Calculated properties

| Compound | Space group | System | Method | Conduction-band deformation potential [eV] |
|---|---|---|---|---|
| Cu2ZnSiSe3S | Cm | - | strained cells' levels (r²SCAN, without spin-orbit coupling) | 6.4 |
| ZnNiO3 | R-3 | temperature: 600, bands: hse06, carriers: electrons, doping: 21 | strained cells' levels (r²SCAN, without spin-orbit coupling) | 3.1 |
| Cu2O3 | Fdd2 | temperature: 900, bands: hse06, carriers: electrons, doping: 19 | strained cells' levels (r²SCAN, without spin-orbit coupling) | 2.4 |
| CsBiUO6 | Imma | temperature: 900, bands: hse06, carriers: electrons, doping: 19 | strained cells' levels (r²SCAN, without spin-orbit coupling) | 3.7 |
| Mo3Te2Se4 | C2/c | temperature: 900, bands: hse06, carriers: electrons, doping: 19 | strained cells' levels (r²SCAN, without spin-orbit coupling) | 1.8 |
| RbCuHfS3 | Cmcm | temperature: 900, bands: hse06, carriers: electrons, doping: 19 | strained cells' levels (r²SCAN, without spin-orbit coupling) | 1.2 |
| AgCuB2Se4 | I-4 | temperature: 900, bands: hse06, carriers: electrons, doping: 19 | strained cells' levels (r²SCAN, without spin-orbit coupling) | 3.6 |
| Se5S | C2/c | temperature: 600, bands: hse06, carriers: electrons, doping: 19 | strained cells' levels (r²SCAN, without spin-orbit coupling) | 1.3 |
| CsCuO | Cmcm | temperature: 900, bands: hse06, carriers: electrons, doping: 19 | strained cells' levels (r²SCAN, without spin-orbit coupling) | 0.4 |
| CsSn2GeSb3 | Pnma | temperature: 900, bands: hse06, carriers: electrons, doping: 19 | strained cells' levels (r²SCAN, without spin-orbit coupling) | 2.3 |
| Si2Te3 | Cm | temperature: 600, bands: hse06, carriers: electrons, doping: 19 | strained cells' levels (r²SCAN, without spin-orbit coupling) | 0.8 |
| NbTe3Br | C2/c | temperature: 600, bands: hse06, carriers: electrons, doping: 19 | strained cells' levels (r²SCAN, without spin-orbit coupling) | 0.5 |